DFT results

Task: estimate the G0W0 from r2SCAN result for MoTiHg3O2F8 (space group Pc, No. 7) (gap: G0W0, wavelength: 589, thickness: 500).
Answer: calculated band gap by G0W0 to which the spectrum is moved 4.69 eV

Task: estimate the G0W0 from r2SCAN result for InBa2O3Cl (space group P4/nmm, No. 129).
Answer: calculated band gap by G0W0 to which the spectrum is moved 3.89 eV and calculated band gap by G0W0 3.89 eV